Calculated properties

When the gas-phase dissociation SiMe2Br2 → SiMe2Br + Br is calculated with r2SCAN-D4//ωB97X-D3(BJ) (remark: not checked against measurements), the bond strength (BDE, 0 K) is 4.07 eV.
We ran PBE0-D3(BJ)//ωB97X-D3(BJ) on the reaction PtCl(CO)(g) → PtCl(g) + CO(g) (remark: not checked against measurements) and found that its bond strength (BDE, 0 K) is 2.83 eV.
When the gas-phase dissociation P(vinyl)3 → P(vinyl)2 + C2H3 is calculated with CCSD(T)//ωB97X-D3(BJ) (remark: not checked against measurements), the bond strength (BDE, 0 K) is 3.17 eV.
When the BCl(NH3) + Cl channel of gas-phase BCl2(NH3) dissociation is calculated with CCSD(T)//ωB97X-D3(BJ) (remark: not checked against measurements), the bond strength (BDE, 0 K) is 4.21 eV.
We ran B2GP-PLYP-D3(BJ)//ωB97X-D3(BJ) on the gas-phase dissociation TaCl5(thf) → TaCl5 + THF (thf: tetrahydrofuran) (remark: not checked against measurements) and found that its bond strength (BDE, 0 K) is 1.24 eV.
We ran ωB97M-V//ωB97X-D3(BJ) on the gas-phase dissociation GaEtCl → GaEt + Cl (remark: not checked against measurements) and found that its bond strength (BDE, 0 K) is 2.99 eV.
When the gas-phase dissociation 1-C6H12 → CH3CH2CHCH2CHCH2 + H (parent molecule: 1-hexene) is calculated with CCSD(T)//ωB97X-D3(BJ) (remark: not checked against measurements), the bond strength (BDE, 0 K) is 4.22 eV.
We ran PBE0-D3(BJ)//ωB97X-D3(BJ) on the CF3C(O)CF2 + F channel of gas-phase (CF3)2CO dissociation (parent molecule: hexafluoroacetone) (remark: not checked against measurements) and found that its bond strength (BDE, 0 K) is 4.49 eV.
We ran ωB97M-V//ωB97X-D3(BJ) on the gas-phase dissociation TaMeCl → TaMe + Cl (remark: not checked against measurements; a ground state's spin is unsure) and found that its bond strength (BDE, 0 K) is 4.69 eV.
When the gas-phase dissociation Ir(CO)(N2) → Ir(N2) + CO is calculated with B2GP-PLYP-D3(BJ)//ωB97X-D3(BJ) (remark: not checked against measurements), the bond strength (BDE, 0 K) is 3.01 eV.
When the FeI2 + I channel of gas-phase FeI3 dissociation is calculated with ωB97M-V//ωB97X-D3(BJ) (remark: not checked against measurements; unsure, as CCSD(T) disagrees), the bond strength (BDE, 0 K) is 0.89 eV.
We ran ωB97M-V//ωB97X-D3(BJ) on the MoHF + F channel of gas-phase MoHF2 dissociation (remark: not checked against measurements) and found that its bond strength (BDE, 0 K) is 5.37 eV.
When gas-phase MgCl homolysis to Mg and Cl is calculated with B2GP-PLYP-D3(BJ)//ωB97X-D3(BJ) (remark: not checked against measurements), the bond strength (BDE, 0 K) is 3.24 eV.
We ran B2GP-PLYP-D3(BJ)//ωB97X-D3(BJ) on the gas-phase dissociation TiCl3(OSiH3) → TiCl3 + SiH3O (remark: not checked against measurements) and found that its bond strength (BDE, 0 K) is 4.98 eV.
When the gas-phase dissociation SnH2Ph → SnH2 + Ph is calculated with ωB97M-V//ωB97X-D3(BJ) (remark: not checked against measurements), the bond strength (BDE, 0 K) is 2.16 eV.
We ran PBE0-D3(BJ)//ωB97X-D3(BJ) on the WF5 + Cl channel of gas-phase WF5Cl dissociation (remark: not checked against measurements) and found that its bond strength (BDE, 0 K) is 3.28 eV.
When the gas-phase dissociation WO2H(OiPr) → WO2(OiPr) + H is calculated with B2GP-PLYP-D3(BJ)//ωB97X-D3(BJ) (remark: not checked against measurements), the bond strength (BDE, 0 K) is 3.45 eV.
We ran PBE0-D3(BJ)//ωB97X-D3(BJ) on the reaction SbCl3(OH2)(g) → SbCl3(g) + H2O(g) (remark: not checked against measurements) and found that its bond strength (BDE, 0 K) is 0.30 eV.
When the reaction (SiH3)2O(g) → SiH3(g) + SiH3O(g) is calculated with ωB97M-V//ωB97X-D3(BJ) (remark: not checked against measurements), the bond strength (BDE, 0 K) is 5.48 eV.
We ran PBE0-D3(BJ)//ωB97X-D3(BJ) on the gas-phase dissociation ZnEt(NMe2) → ZnEt + NMe2 (remark: not checked against measurements) and found that its bond strength (BDE, 0 K) is 2.74 eV.
When the gas-phase dissociation CF2=CFCH=CH2 → C2F3 + C2H3 (parent molecule: 1,1,2-trifluoro-1,3-butadiene) is calculated with ωB97M-V//ωB97X-D3(BJ) (remark: not checked against measurements), the bond strength (BDE, 0 K) is 5.37 eV.
When the MoCl4 + Br channel of gas-phase MoCl4Br dissociation is calculated with PBE0-D3(BJ)//ωB97X-D3(BJ) (remark: not checked against measurements), the bond strength (BDE, 0 K) is 1.29 eV.
We ran r2SCAN-D4//ωB97X-D3(BJ) on the PtO + F channel of gas-phase PtOF dissociation (remark: not checked against measurements; a ground state's spin is unsure) and found that its bond strength (BDE, 0 K) is 3.91 eV.
We ran B2GP-PLYP-D3(BJ)//ωB97X-D3(BJ) on the gas-phase dissociation Hf(vinyl)Cl3 → HfCl3 + C2H3 (remark: not checked against measurements) and found that its bond strength (BDE, 0 K) is 3.80 eV.